Calculated properties

At the DD-RSH-CAM level, an interstitial silver atom in sapphire (Al2O3) (remark: this charge state isn't settled) shows a r_min(Ag–Al), charge state q = -2 of 2.20 angstrom and a r_min(Ag–Al), charge state q = -3 of 2.28 angstrom.